DFT results

Q: What does r²SCAN give for the point defect Cl_{i} in rutile germanium dioxide?
A: The chlorine Bader net charge at a total defect charge of +3 is 0.98 e, the chlorine Bader net charge at a total defect charge of +2 is 0.55 e, the chlorine Bader net charge at a total defect charge of +1 is 0.23 e and the chlorine Bader net charge at a total defect charge of -1 is -0.59 e.

Q: What does r²SCAN give for the point defect Cl_{Si} in diamond cubic silicon (remark: may be far off, from a poor partition)?
A: The chlorine Bader net charge at a total defect charge of +2 is -0.70 e, the chlorine Bader net charge at a total defect charge of +1 is -0.71 e and the chlorine Bader net charge at a total defect charge of 0 is -0.77 e.

Task: estimate the r2SCAN+rVV10 result for the point defect Cl_{i} in romarchite (tin monoxide).
Answer: chlorine Bader net charge at a total defect charge of +1 -0.68 e

Q: What does r²SCAN give for interstitial Cl in C (space group Fd-3m)?
A: The chlorine Bader net charge at a total defect charge of +1 is -0.17 e, the chlorine Bader net charge at a total defect charge of 0 is -0.16 e and the chlorine Bader net charge at a total defect charge of -1 is -0.22 e.